r2SCAN+rVV10 predicts that the reaction O-H* + O-SiMe(OMe)2* → (O)2SiMe(OMe)* + MeOH (later ligand exchange; following O-H* + SiMe(OMe)3 → O-SiMe(OMe)2* + MeOH; the grafted Si is bonded to one O of the surface) on amorphous SiO2 surface with 4.1 OH groups per square nanometer (periodic cell with a 1.45 nm² cross section) (remark: one patch of a glass that a learned potential made) has a H-O distance at the transition state (a bond that the reaction forms, shorter of two) of 1.20 Å, a H-O distance at the transition state (a bond that the reaction forms, longer of two) of 1.28 Å, a Si-O distance at the transition state (a bond that the reaction forms) of 1.93 Å, a O-H distance at the transition state (a bond that the reaction breaks, shorter of two) of 1.15 Å, a O-H distance at the transition state (a bond that the reaction breaks, longer of two) of 1.17 Å and a Si-O distance at the transition state (a bond that the reaction breaks) of 1.79 Å.
PBEsol ΔSCF on r2SCAN+rVV10 geometries predicts that a surface Hf atom (bonded to 5 O and H, and to C of the adsorbate; 0.8 Å below the adsorbate-free surface's top heavy atom) beside intact adsorbed GaEt3 on clean m-HfO2(001) (surface concentration Γ = 0.95 nm⁻²) (remark: its lab check passed, but had no case like this; the surface is metastable, as it has a lower form; less sure for a transition metal in a compound) has a core-level Hf 4f7/2 binding-energy shift (relative to the substrate's own line) of 0.02 eV.
r2SCAN ΔSCF on r2SCAN+rVV10 geometries gives a C atom (in C10H14IrO4; bonded to 3 H and C; C-C 1.50 Å; one of 2 alike) of the adsorbed product of the step O-H* + Ir(acac)3 → O-Ir(acac)2* + Hacac on hydroxylated α-Al2O3(0001) surface with 15.3 bridging OH groups per nm² (surface concentration Γ = 0.73 nm⁻²) (remark: not checked against measurements; the product may have lower forms) a core-level C 1s binding-energy shift (relative to C bonded to 3 H and C in gaseous Ir(acac)3) of -0.90 eV, an initial-state part of the C 1s shift (relative to C bonded to 3 H and C in gaseous Ir(acac)3) of -0.11 eV and a final-state (screening) part of the C 1s shift (relative to C bonded to 3 H and C in gaseous Ir(acac)3) of -0.79 eV.
HSE06 on r2SCAN geometries predicts that Cr substituting for Si at the 90° Shockley partial in elemental silicon (Si) [Fd-3m] (Burgers vector 1/6⟨112⟩, line along ⟨110⟩, glide plane (111), core structure: glide set, with the single-period reconstruction, one defect per 15.4 Å of line) (remark: the same calculation in r2SCAN missed its lab check) has a binding energy to the dislocation (positive if they attract, Fermi level 0.1 eV above the valence band) of 1.13 eV and a binding energy to the dislocation (positive if they attract, Fermi level 0.98 eV above the valence band) of 1.58 eV.
optB88-vdW//rev-vdW-DF2 predicts that the reaction Rh(CH2CHCHCH2)(Cp)* → Rh(CH2CHCCH2)(Cp)* + H* on Rh(111) precovered with 7.6 CO per nm² (simulation cell of 1.57 nm² in the surface plane) (remark: the same calculation in rev-vdW-DF2 missed its lab check on clean surfaces' barriers) has an energy of the transition state relative to the gas-phase reactant of -1.11 eV and an energy of the transition state less that on the clean surface, both relative to the gas of 0.93 eV.
BEEF-vdW on rev-vdW-DF2 geometries predicts that an ordered monolayer of the phosphonic acid C12H24F3O3P (R-PO(OH)2 → RPO3H* + H*, R = 12,12,12-trifluorododecyl, H* on a surface anion) on bare AlN(10-10) (remark: not checked against measurements; a small difference, which magnifies errors; at one density or more, protons moved, so the layer isn't quite the equation's product; at one density or more, the molecules pull a cation off the surface, and may etch it) has a reaction energy per added molecule (on going from 3.24 to 4.32 per nm², negative if favourable) of -2.8 eV.
r2SCAN+rVV10//rev-vdW-DF2 gives CF3CO adsorbed on Ir(111) precovered with 3.9 N per nm² (1.03 nm² cell) (remark: the same calculation in rev-vdW-DF2 missed its lab check on clean surfaces) a formation energy (against H2O(g), CH4(g), HF(g) and H2(g)) of 4.08 eV and a change in adsorption energy from the clean surface (positive if weaker) of 0.36 eV.
r2SCAN predicts that a B atom occupying a Si lattice site paired with a Be atom occupying a Si lattice site (B(Si)–Be(Si)) in 4H-carborundum [P63mc] (4H polytype, charge -1, C1 symmetry, atom: the defect's Be, with 3 C as neighbours) has an on-site force constant (stiffest axis, with all other atoms held) of 14.3 eV/Å², an on-site force constant (middle axis, with all other atoms held) of 13.6 eV/Å² and an on-site force constant (softest axis, with all other atoms held) of 7.10 eV/Å².